We ran optB88-vdW//rev-vdW-DF2 on the dissociation of adsorbed CH$_{3}$CH$_{2}$C into adsorbed CH$_{3}$CHC and H on Ru(0001) (remark: not checked against measurements) and found that its energy of reaction with all species adsorbed separately is -0.11 eV.
When oxygen vacancy (V_O) in amorphous indium gallium zinc oxide with In:Ga:Zn = 3:1:2 (model 2 (168 atoms/cell)) is calculated with HSE06 (relaxed in HSE06) (remark: a learned potential made the glass; not checked against measurements), the percolation threshold energy for long-range hopping above the most stable site, charge state +2 is 1.41 eV.
We ran r2SCAN molecular dynamics on one impact of a neutral 25 eV Ar atom on amorphous SiO2 with 1.4 free OH per nm² (incident along the normal, on a line that passes 1.52 Å from O 3.6 Å below the top and 1.12 Å from O 6.3 Å below the top, slab at 0 K) (remark: the total energy wasn't well conserved; one trajectory, not a mean; a learned potential made the glass) and found that its highest single-atom oxygen recoil energy in the target is 3.47 eV, its highest single-atom silicon recoil energy in the target is 1.89 eV and its highest single-atom hydrogen recoil energy in the target is 0.21 eV.
When the gas-phase dissociative electron attachment e⁻ + C6H5Br → Ph⁻ + Br (parent molecule: bromobenzene) is calculated with ωB97M-V//ωB97X-D3(BJ) (remark: not checked against measurements), the thermochemical threshold at 0 K is 2.35 eV.
When Sc,Nb-codoped polar orthorhombic ZrO$_{2}$ (Pca2₁) with 6.25% Sc and 6.25% Nb on the cation sites (zero stress, one Zr$_{28}$Sc$_{2}$Nb$_{2}$O$_{64}$ special quasirandom structure (SQS)) is calculated with DFT-PBEsol (remark: not checked against measurements), the B$_{VRH}$ is 202 GPa and the Hill shear modulus, G$_{H}$ is 102 GPa.
When a free-standing (101) slab of polar orthorhombic (Pca21) HfO$_{2}$ with 8 cation layers (polarization along c, per 36 Å² cell: 3 H$_{2}$O on each side, 1 H⁺ removed from the positive side and added to the negative side) is calculated with r2SCAN+rVV10 (remark: not checked against measurements), the eff. coordination no., cation layer 1 from the positive-polarization side is 6.2, the eff. coordination no., cation layer 2 from the positive-polarization side is 7.2, the eff. coordination no., cation layer 3 from the positive-polarization side is 6.8, the eff. coordination no., cation layer 4 from the positive-polarization side is 6.8, the eff. coordination no., cation layer 5 from the positive-polarization side is 6.8 and the eff. coordination no., cation layer 6 from the positive-polarization side is 6.8.
We ran DFT-r2SCAN on the Σ73 (11 5 0)[001] symmetric tilt grain boundary in bcc W (remark: this method missed its lab check) and found that its grain boundary energy per unit area is 3.051 J m⁻² and its ΔV/A is 0.36 Å.
We ran harmonic transition-state theory on RPBE//rev-vdW-DF2 on HCOOH* dissociation into HCO* and OH* on O-precovered Mo(110) (10.7 O/nm²) (1.12 nm² of surface per periodic cell) (remark: the layer has a lower arrangement that the search missed; the barrier may be far too high, as the path may not begin at the reactant's lowest pose; counts from the reactant's rearranged layer; the top may be too high, as its layer is in a higher form than the reactant's; any barrier to entering the layer is left out) and found that its decadic logarithm of the reactive sticking coefficient at 300 °C in the absence of blocking by the layer is -14.0.
When a Ga atom (bonded to 4 O; 3.88 Å from the defect) at interstitial H (charge -1; as a hydroxyl; nearest metals Ga at 2.4 Å, Ga at 2.6 Å, Zn at 2.9 Å, In at 2.9 Å and Zn at 3.0 Å) in InGaZnO$_{4}$ in the amorphous phase is calculated with DFT-r2SCAN (remark: such values missed their lab check; a learned potential made the glass; it may ionize in a larger cell; metals trap two of the electrons, and in HSE06 such forms are almost never as stable as charge +1; includes a lasting rearrangement of the glass), the ⁷¹Ga C_Q is -16.1 MHz and the electric-field-gradient (EFG) asymmetry η is 0.35.
When the band of the bend of SiH bonded to Cl and two Si (the higher in wavenumber of 2 such; one mode per cell) at the reacting site before the step Cl* + H* → HCl(g) (with both atoms from the first of two neighbouring top atoms that aren't dimerised (SiH-Cl and GeH-H); each site atom also has an outer H) on otherwise H-terminated Si(001)-2×1 (cell covering 2.4 square nanometres) is calculated with rev-vdW-DF2, the harmonic vibrational wavenumber ν̃ is 737 cm-1.
When 1.56 at.% Ga-substituted Si (Fd-3m, impurity density 7.7×10²⁰ cm⁻³) (neutral dopants arranged periodically, fixed undoped r2SCAN cell, without spin-orbit interaction) is calculated with DFT-r2SCAN (remark: not checked against measurements), the rigid-band E$_{V}$ − E$_{F}$ of the undoped host at the same hole density is 0.257 eV and the rigid-band density of states at the Fermi level of the undoped host at the same hole concentration is 4.7e+21 per eV per cm³.
When an inhibitor layer of aniline (bound by aniline → aniline*) on bare (111) face of iridium (0.6 molecules per nm² in a 1.59 nm² surface cell) is calculated with transition-state theory on r2SCAN+rVV10 (remark: this method missed its lab check on layers' densities and losses), the log10 of the rate constant for non-dissociative desorption in s⁻¹ at 150 °C is -14.7, the log10 of the rate constant for non-dissociative desorption in s⁻¹ at 250 °C is -7.9, the log10 of the rate constant for non-dissociative desorption in s⁻¹ at 350 °C is -3.4 and the log10 of the rate constant for non-dissociative desorption in s⁻¹ at 450 °C is -0.1.